HSE06-D3(BJ)//r2SCAN+rVV10 with a ωB97M-V cluster correction predicts that the reaction O-Si(SiCl3)Cl2* + H2O + NH3 → O-Si(SiCl3)Cl(OH)* + NH3·HCl (co-reactant's ligand exchange; following O-H* + Si2Cl6 → O-Si(SiCl3)Cl2* + HCl; the grafted Si is bonded to one O of the surface; SiCl3 = trichlorosilyl) on hydroxylated α-cristobalite SiO₂(101) (single silanols, 4.9 OH/nm²) (periodic cell with a 1.63 nm² cross section) (remark: r2SCAN+rVV10 missed its lab check on barriers) has an activation energy from the adsorbed state of 0.18 eV, a relative energy of the TS (separated reactants = 0) of -1.04 eV and a reverse barrier from the adsorbed products of 1.13 eV.